Computed values

Within r2SCAN+rVV10 with HSE06 band edges, I$_\text{Se}$ in 2H-molybdenum diselenide [P6$_{3}$/mmc] (remark: this method missed its lab check) is found to have a most positive stable charge of 1 e.
Within DD-RSH-CAM, Mn$_\text{Sr}$ in cubic strontium titanate [Pm$\bar{3}$m] (remark: the carriers may be the host's own; a charge may not be stable; a further charge may be stable; this method missed its lab check) is found to have a most positive stable charge of 3 e.
Na on Mg's site in Mg3CdTe4 [P-43m] (an ordered alloy) was studied in DD-RSH-CAM (remark: a lower state may be missing; a further charge may be stable; this method missed its lab check), where its most positive stable charge equals 1 e and its lowest stable charge state equals -1 e.
Rh$_\text{Hf}$ in HfO$_{2}$ (hafnium oxide) [P4$_{2}$/nmc] was studied in r2SCAN with HSE06 band edges (remark: a further charge may be stable), where its most positive stable charge equals 4 e and its lowest stable charge state equals -3 e.
Within DD-RSH-CAM, Pt$_\text{i}$ in ordered Hf$_{0.5}$Zr$_{0.5}$O$_{2}$ [P$\bar{1}$] (an ordered alloy) (remark: a further charge may be stable; a lower state may be missing; this method missed its lab check) is found to have a most positive stable charge of 4 e and a lowest stable charge state of -2 e.
Within hybrid DFT (HSE06), In$_\text{Zn}$ in ordered Mg$_{0.5}$Zn$_{0.5}$Se [P$\bar{4}$m2] (an ordered alloy) (remark: a lower state may be missing; a further charge may be stable; this method missed its lab check) is found to have a most positive stable charge of 1 e and a lowest stable charge state of 0.00 e.
Within DD-RSH-CAM, Hf on Sb's site in stibnite Sb2S3 [Pnma] (on the 4c site with 5 S neighbours at a mean 2.70 Å) (remark: this method missed its lab check) is found to have a most positive stable charge of 1 e and a lowest stable charge state of -1 e.
Within DD-RSH-CAM, Ag$_\text{Ga}$ in ordered Ga$_{0.125}$Al$_{0.875}$N [Cm] (an ordered alloy) (remark: a further charge may be stable) is found to have a most positive stable charge of 4 e and a lowest stable charge state of -2 e.
Within r2SCAN+rVV10 with HSE06 band edges, Ag$_\text{i}$ in zinc-blende gallium antimonide [F$\bar{4}$3m] (remark: a lower state may be missing) is found to have a most positive stable charge of 1 e and a lowest stable charge state of 0.00 e.
Au$_\text{i}$ in sphalerite-type cadmium telluride was studied in hybrid DFT (HSE06) (remark: a lower state may be missing; this method missed its lab check), where its most positive stable charge equals 1 e and its lowest stable charge state equals 0.00 e.
Within DD-RSH-CAM, interstitial Mo in 2H-WSe2 [P63/mmc] (remark: a lower state may be missing; a charge may not be stable; this method missed its lab check) is found to have a most positive stable charge of 3 e and a lowest stable charge state of -1 e.
Within r2SCAN+rVV10 with HSE06 band edges, Br$_\text{Sb}$ in zinc-blende indium antimonide [F$\bar{4}$3m] (remark: this method missed its lab check) is found to have a most positive stable charge of 2 e and a lowest stable charge state of 0.00 e.
Within hybrid DFT (HSE06), Pb$_\text{Nb}$ in ζ-niobium pentoxide (remark: not checked against measurements) is found to have a most positive stable charge of 1 e and a lowest stable charge state of -3 e.
Within DD-RSH-CAM, Bi on Pb's site in galena (PbS) [Fm-3m] (remark: a further charge may be stable; this method missed its lab check) is found to have a most positive stable charge of 1 e and a lowest stable charge state of 0.00 e.
Co$_\text{i}$ in Al$_{7}$BN$_{8}$ [Cm] (an ordered alloy) was studied in hybrid DFT (HSE06) (remark: a lower state may be missing; a charge may not be stable; this method missed its lab check), where its most positive stable charge equals 3 e.
Within hybrid DFT (HSE06), Pt$_\text{In}$ in ordered In$_{0.125}$Al$_{0.875}$N [Cm] (an ordered alloy) is found to have a most positive stable charge of 2 e and a lowest stable charge state of -3 e.
Cr$_\text{i}$ in rhombohedral yttrium oxyfluoride [R$\bar{3}$m] was studied in hybrid DFT (HSE06) (remark: a lower state may be missing; a further charge may be stable; the carriers may be the host's own; a charge may not be stable; this method missed its lab check), where its most positive stable charge equals 4 e and its lowest stable charge state equals -2 e.
Pb$_\text{Zn}$ in sphalerite zinc telluride was studied in hybrid DFT (HSE06) (remark: a charge may not be stable; a further charge may be stable), where its most positive stable charge equals 2 e.
Sc$_\text{Pb}$ in tetragonal lead titanate was studied in DD-RSH-CAM (remark: a further charge may be stable; this method missed its lab check), where its most positive stable charge equals 1 e and its lowest stable charge state equals 0.00 e.
Ag$_\text{Al}$ in ordered Ga$_{0.25}$Al$_{0.75}$P [P$\bar{4}$3m] (an ordered alloy) was studied in DD-RSH-CAM, where its most positive stable charge equals 1 e and its lowest stable charge state equals -2 e.
Pd$_\text{i}$ in WO$_{3}$ (tungsten trioxide) [P2$_{1}$/c] was studied in r2SCAN with HSE06 band edges (remark: a further charge may be stable; a lower state may be missing), where its most positive stable charge equals 4 e.
Within r2SCAN with HSE06 band edges, Br$_\text{P}$ in ordered In$_{0.5}$Al$_{0.5}$P [P$\bar{4}$m2] (remark: a further charge may be stable) is found to have a most positive stable charge of 2 e and a lowest stable charge state of 0.00 e.
N$_\text{i}$ in ordered In$_{0.25}$Al$_{0.75}$As [P$\bar{4}$3m] (an ordered alloy) was studied in r2SCAN with HSE06 band edges (remark: a lower state may be missing), where its most positive stable charge equals 1 e and its lowest stable charge state equals -3 e.
Within r2SCAN with HSE06 band edges, Ar$_\text{i}$ in ferroelectric lithium niobate [R3c] (remark: the carriers may be the host's own; a lower state may be missing; the guest may have taken a host atom's site; a further charge may be stable) is found to have a most positive stable charge of 4 e and a lowest stable charge state of 0.00 e.